First-principles data

Crystal & System & Functional & Remark & Result \\
\hline
amorphous InGaZnO₄ generated with a cooling rate of 3 K/ps & Ga atom (bonded to 5 O at 1.91 to 1.98 Å), undefected host, quenched structure no. 4 & r2SCAN & such values missed their lab check; a learned potential made the glass; the sign means little, as η is near 1 & quadrupole coupling C_Q of ⁷¹Ga 10.1 MHz; field-gradient asymmetry η 0.91 \\
amorphous oxide of In and Ga in the atomic ratio 1:1 & Ga atom (bonded to 4 O at 1.81 to 1.88 Å), undefected host, quenched structure no. 2 & r²SCAN with semicore states & such values missed their lab check; a learned potential made the glass & quadrupole coupling C_Q of ⁷¹Ga 16.2 MHz \\
glassy Ga₂O₃ & Ga atom (neighbours O at 1.85, 1.89, 1.91 and 2.28 Å; H at 1.59 Å; nearest metal Ga at 2.91 Å; 1.59 Å from the defect) at an O vacancy holding one H (charge +1; as H on metal; the missing O was bonded to 3 Ga; nearest metals Ga at 1.8 Å, Ga at 2.0 Å, Ga at 2.3 Å, Ga at 3.1 Å and Ga at 3.2 Å) & r2SCAN & such values missed their lab check; a learned potential made the glass & quadrupole coupling C_Q of ⁷¹Ga -19.6 MHz; field-gradient asymmetry η 0.19 \\
amorphous InGaZnO_x (In/Ga/Zn molar ratio 1/3/2) & Ga atom (bonded to 4 O; 1.94 Å from the defect) at an O vacancy (charge 0; the missing O was bonded to 3 Ga; nearest metals Ga at 1.4 Å, Ga at 1.7 Å, Ga at 1.9 Å, Zn at 3.5 Å and Zn at 3.5 Å) & LAK on r²SCAN geometries & such values missed their lab check; a learned potential made the glass & quadrupole coupling C_Q of ⁷¹Ga 28.0 MHz \\
amorphous InGaZnO_x (In/Ga/Zn molar ratio 2/2/1) & Ga atom (bonded to 4 O; 3.01 Å from the defect) at interstitial H (charge -1; as a hydroxyl; nearest metals Zn at 2.5 Å, In at 2.6 Å, In at 2.6 Å, Zn at 2.9 Å and Ga at 3.0 Å) & LAK on r²SCAN geometries & such values missed their lab check; a learned potential made the glass; metals trap two of the electrons, and in HSE06 such forms are almost never as stable as charge +1; includes a lasting rearrangement of the glass & quadrupole coupling C_Q of ⁷¹Ga 13.2 MHz \\